DFT results

The reaction [C7H5O2]* + MoO2Cl2 → Cl* + [C7H5O2]MoO2Cl at a full inhibitor layer of benzoic acid (bound by PhCOOH + NH2* → C7H5O2* + NH3; 4.3 per nm²), less one molecule per cell, on a-Si₃N₄ surface bearing 4.3 NH₂ groups and 4.3 NH groups per nm² (1.16 nm² periodic slab model) was studied in rev-vdW-DF2//r2SCAN+rVV10 (remark: not checked against measurements; its edge-sharing tetrahedra may be unusually reactive; one patch of a glass that a learned potential made; the slab has a lower form), where its reaction energy including product desorption, relative to the separated reactants equals 0.48 eV.

the decomposition of MoN(PF₃)* to Mo(PF₃)* + N* on the Mo/N-terminated (001) surface of β-Mo₂N was studied in optB88-vdW//rev-vdW-DF2 (remark: this method puts whole depositions too far uphill), where its ΔE_rxn (species adsorbed separately) equals 0.33 eV.

the surface reaction Ti(NH₃)F₄_ads → Ti(NH₂)F₄_ads + H_ads on TiN(100), N/Ti termination was studied in optB88-vdW//rev-vdW-DF2 (remark: this method puts whole depositions too far uphill), where its ΔE_rxn (species adsorbed separately) equals 0.40 eV.

Within HSE06-D3(BJ)//r2SCAN+rVV10, the reaction Hacac → acac* + H* (by O-H scission; Hacac = acetylacetone (enol)) on OH-covered wurtzite CoO(0001) (5.7 bridging OH/nm²) as a model for the native oxide on Co (1.40 nm² periodic slab model) (remark: not checked against measurements) is found to have an E(adsorbed products) − E(separated reactants) of -1.74 eV.

Within rev-vdW-DF2, protonation of adsorbed acac by NH₃* to form Hacac* and NH₂* on Ni(111) (Hacac: acetylacetone (enol), acac: acetylacetonate) (remark: not checked against measurements) is found to have a ΔE_rxn (species adsorbed separately) of 0.49 eV.

Within RPBE//rev-vdW-DF2, Mo(CO)(NO)(a) → Mo(NO)(a) + CO(a) on the molybdenum (321) surface (remark: this method puts whole depositions too far uphill; a ligand is bound by another atom than usual) is found to have a ΔE_rxn (species adsorbed separately) of 0.53 eV.

bond scission in HCN* yielding CH* + N* on hexagonal MoSi₂(101̄1) terminated by Si atoms was studied in rev-vdW-DF2 (remark: not checked against measurements), where its ΔE_rxn (species adsorbed separately) equals 0.20 eV.

Within rev-vdW-DF2, SiBrCl* → SiBr* + Cl* on C49 TiSi₂(021) (Si-terminated, a < c < b setting) (remark: not checked against measurements) is found to have a ΔE_rxn (species adsorbed separately) of -0.73 eV.

The reaction N-H* + Hf(NEtMe)4 → N-Hf(NEtMe)3* + HNEtMe (Hf(NEtMe)4 = tetrakis(ethylmethylamido)hafnium) on amorphous Si2N2O with 1.7 NH2, 3.4 OH and 3.4 NH per nm² (1.18 nm² cell) was studied in optB88-vdW//r2SCAN+rVV10 (remark: not checked against measurements; its edge-sharing tetrahedra may be unusually reactive; one patch of a glass that a learned potential made; the slab has a lower form), where its reaction energy including product desorption, relative to the separated reactants equals -1.14 eV and its ΔE_r for non-interacting reactants going to non-interacting products, with the surface annealed equals -1.35 eV.

Within r2SCAN+rVV10//rev-vdW-DF2, the reaction Al(CH3CH(CH2)CH3)(N(CH3)2)* → Al(CH3CH(CH2)CH3)* + N(CH3)2* on Al-terminated Al3Ta(110) (remark: this method puts whole depositions too far uphill) is found to have a ΔE_rxn (species adsorbed separately) of 0.58 eV.

Within ωB97M-V//r2SCAN+rVV10, the reaction C5H15N2Si* + H* → CH4 + C4H12N2Si* at a full inhibitor layer of tris(dimethylamino)(methyl)silane (bound by SiMe(NMe2)3 + H* → SiC5H15N2* + C2H7N; 1.4 per nm²) on amorphous SiO2 with 4.1 OH per nm² (1.45 nm² cell) (remark: r2SCAN+rVV10 missed its lab check on layers' densities and losses; one patch of a glass that a learned potential made; the slab has a lower form) is found to have an E_rxn, adsorbed final state of -0.29 eV, an energy of reaction to the separated products of -0.12 eV and a desorption energy of the gaseous by-product of 0.18 eV.

The reaction O-[C3H9Si]* + Ru(EtCp)2 → O-Ru(EtCp)* + [C3H9Si]EtCp (Ru(EtCp)2 = bis(ethylcyclopentadienyl)ruthenium) at a full inhibitor layer of (dimethylamino)trimethylsilane (bound by SiMe3(NMe2) + H* → SiC3H9* + C2H7N; 2.5 per nm²), less one molecule per cell, on amorphous HfO₂ surface bearing 6.7 OH groups per nm² (1.19 nm² periodic slab model) was studied in r2SCAN+rVV10 (remark: not checked against measurements; one patch of a glass that a learned potential made), where its E(adsorbed products) − E(separated reactants) equals 2.94 eV and its reaction energy including product desorption, relative to the separated reactants equals 3.43 eV.

Within HSE06-D3(BJ)//r2SCAN+rVV10, the reaction O-H* + (O)2AlEt* → (O)3Al* + C2H6 (later ligand exchange; following O-H* + AlEt3 → O-AlEt2* + C2H6 and then O-H* + O-AlEt2* → (O)2AlEt* + C2H6; the grafted Al is bonded to one Al, two O and one OH of the surface) on hydroxylated (0001) surface of α-Al₂O₃ with a bridging OH density of 15.3 nm⁻² (1.37 nm² simulation cell) (remark: not checked against measurements) is found to have a reaction energy with products at infinite separation of 1.82 eV and an E_rxn to the isolated products, best site sampled of 1.37 eV.

Within r2SCAN+rVV10, the reaction Ru(EtCp)2 → C14H17Ru* + H* (dissociative adsorption) on clean Ir(111) (1.02 nm² simulation cell) (remark: not checked against measurements; other bonds change too) is found to have an energy of the product relative to the separated reactants of -1.26 eV.

Within r2SCAN+rVV10//rev-vdW-DF2, the surface reaction CH₃CH* + O* ⟶ CH₃C* + OH* on the Cu(111) slab (remark: not checked against measurements) is found to have a ΔE_rxn (species adsorbed separately) of -0.38 eV.

the reaction Ru(chd)(CO)* → Ru(chd)* + CO* on Ru(0001) (chd: 1,3-cyclohexadiene) was studied in optB88-vdW//rev-vdW-DF2 (remark: this method puts whole depositions too far uphill), where its ΔE_rxn (species adsorbed separately) equals -0.14 eV.

The reaction Si-O + H2 → Si-H + H-O of one molecule with one Si-O bond in amorphous SiO2 with one OH group to six Si (modelled as Si36O75H6) (at one 1.62 Å bond picked as typical, with the attacked Si bonded to 4 O, and the leaving O to 2 Si at an angle of 131° to the bond) was studied in r2SCAN+rVV10 (remark: this method missed its lab check on reaction energies; the glass is a bond-switching model), where its ΔE_r with respect to the isolated gas molecule and the empty glass host (exothermic if < 0) equals 1.38 eV.

the ligand dissociation step on Al-terminated gamma-TiAl(110) (Al(CH₃CH(CH₂)CH₃)Br₂* → AlBr₂* + CH₃CH(CH₂)CH₃*) was studied in r2SCAN+rVV10//rev-vdW-DF2 (remark: this method puts whole depositions too far uphill; the slab's lower magnetic state isn't used), where its ΔE_rxn (species adsorbed separately) equals 0.31 eV.

the reaction C2H5* → C2H4* + H* on Pt(111) was studied in r2SCAN+rVV10//rev-vdW-DF2 (remark: not checked against measurements), where its ΔE_rxn (species adsorbed separately) equals -0.41 eV.

Within r2SCAN+rVV10//rev-vdW-DF2, scission of a ring bond in cyclo[CCHCH(O)CHCH]*, yielding CHCH(O)CHCHC*, on W(110) (remark: not checked against measurements) is found to have a ΔE_rxn (species adsorbed separately) of -0.73 eV.

Within HSE06-D3(BJ)//r2SCAN+rVV10, the reaction O-Sn(NMe2)3* → O-SnH(NMe2)2* + MeN=CH2 (β-hydride elimination; following O-H* + Sn(NMe2)4 → O-Sn(NMe2)3* + HNMe2; the grafted Sn is bonded to one O and one OH of the surface) on hydroxylated rutile SnO2(110), with 4.7 terminal OH and 4.7 bridging OH per nm² (1.29 nm² cell) (remark: not checked against measurements; other bonds change too; sensitive to the slab's thickness) is found to have a reaction energy with products at infinite separation of 1.25 eV, a pre-desorption reaction energy (to adsorbed products) of 0.66 eV and a desorption energy of the gaseous product of 0.59 eV.

Within rev-vdW-DF2, the reaction AlH(iPr-amd)* → Al(iPr-amd)* + H* on Al-terminated θ-CuAl2(001) (iPr-amd: N,N'-diisopropylacetamidinate) (remark: this method puts whole depositions too far uphill) is found to have a ΔE_rxn (species adsorbed separately) of 0.35 eV.

Within rev-vdW-DF2, the reaction Al(CH3CH(CH2)CH3)* → Al* + CH3CH(CH2)CH3* on Al/Sc-terminated Al3Sc(111) precovered with 13.8 Al per nm² (periodic surface cell of 1.16 square nanometres) (remark: this method puts whole depositions too far uphill) is found to have a ΔE_rxn (species adsorbed separately) of 0.40 eV.

Within RPBE//r2SCAN+rVV10, the etch step H(g) → H (on its neighbour Si), with the surface's Si-Si parted (the first reaction of H• near the Ge-Si back bond of (*Si)2(*SiH)GeH; Ge in place of the reacting Si atom) on H-terminated Si(100)-(2×1), one H per dimer atom (in-plane supercell area: 1.18 nm2) (remark: not checked against measurements) is found to have an E(product) − E(separated reactants) of -0.88 eV.